* Mo2CrRuN4 in P3m1, P3m1 order with 9% unlike pairs: HSE06 hybrid DFT (remark: doubtful: it includes the strain energy of another functional's geometry) energy relative to the P-3m1 order with 18% unlike pairs 143.2 meV/atom